DFT results

| compound | space group | functional | remark | E_f [eV per atom] |
|---|---|---|---|---|
| AlGeO₃ | P3̄1m | MACE-MPA-0 (machine-learned potential) | - | -2.4 |
| intermetallic Sc₄Zn₃Ga | R3̄m | r²SCAN | - | -0.5 |
| ScAgGaSn | Pmmm | GGA-PBEsol | - | -0.4 |
| intermetallic Ti₂W | P3̄m1 | OFR2 | - | 0.0 |
| MgZn5Te6 | P3m1 | GGA-PBEsol | - | -0.5 |
| Sr₂Sn₄Sb₃As | Cm | optB88-vdW | - | -0.5 |
| intermetallic OsIn₃ | P4₂/mnm | LDA | doubtful: it includes the strain energy of another functional's geometry | 0.0 |
| intermetallic AlSc₂In | Pmmm | MS-B86bl | - | -0.5 |
| barium cadmium aluminum silicide (BaCdAl₂Si) | Imm2 | SCAN+rVV10 | doubtful: it includes the strain energy of another functional's geometry | -0.3 |
| ScAsO₄ | Pbcn | GGA-PBEsol | - | -2.3 |
| palladium indium antimonide (PdInSb) | Fmmm | HSE | doubtful: it includes the strain energy of another functional's geometry | -0.4 |
| intermetallic V₂Pd₃ | I4/mmm | HSE | - | -0.3 |
| Pb2MgSnS4 | Pmm2 | HSE | doubtful: it includes the strain energy of another functional's geometry | -0.7 |
| Cs2K2OAt2 | I4/mmm | LDA | doubtful: it includes the strain energy of another functional's geometry | -1.4 |
| TiNbS₃Se | Cm | optB88-vdW | doubtful: it includes the strain energy of another functional's geometry | -1.4 |
| calcium aluminum arsenide (CaAlAs) | I4/mmm | HSE | - | -0.7 |
| intermetallic Zn₄In₃HgAl₄ | I4mm | r2SCAN+D3(BJ) | - | 0.1 |
| ZrP₂O₆F₂ | P3̄m1 | rVV10 | - | -2.8 |
| KGaPo₂ | I4/mcm | vdW-DF | doubtful: it includes the strain energy of another functional's geometry | -0.6 |
| intermetallic YAu₅ | F4̄3m | r2SCAN+SOC | - | -0.5 |
| calcium mercury oxide (CaHgO₂) | R3̄m | WC | - | -1.9 |
| silver sulfide (Ag₄S₃) | I4₁/amd | r2SCAN+D3(BJ) | - | 0.0 |
| Hg₂Zn₅S₅Te₂ | R3m | HSE | - | -0.6 |
| SrPb₂Br₅Cl | Cm | AM05 | doubtful: it includes the strain energy of another functional's geometry | -1.4 |
| intermetallic BaNiCu₂ | R3̄m | mBEEF | - | 0.0 |
| CdPb₄S₂Se₃ | Imm2 | AM05 | doubtful: it includes the strain energy of another functional's geometry | -0.3 |
| LaMo₂B₂N | I4/mmm | HSE | doubtful: it includes the strain energy of another functional's geometry | -0.5 |
| CaGaSiN | P4/nmm | HSE | - | -0.5 |
| AgHg₂InSe₂S₂ | Cm | GGA-PBEsol | - | -0.3 |
| strontium gold oxide (SrAuO₂) | C2/m | r²SCAN | - | -1.7 |
| strontium yttrium silver sulfide (Sr₂YAgS₄) | P2/m | HSE | doubtful: it includes the strain energy of another functional's geometry | -1.9 |
| MgSb₄O₈ | P1̄ | GGA-PBEsol | - | -1.4 |